zincblende SiGe, complex of a Si monovacancy and the H interstitial, an ordered alloy, net spin 2 μB at charge -1 and 1 μB at charge -2; HISS (remark: the spin is unsure; this method missed its lab check); trap level E_t − E_v (-/2-) 1.14 eV; trap depth E_c − E_t (-/2-) 0.21 eV
C in Fd-3m, Nb on C's site, net spin 1 μB at charge 0 and 2 μB at charge -1; DD-r2SCAN; trap level E_t − E_v (0/-) 3.75 eV; trap depth E_c − E_t (0/-) 1.84 eV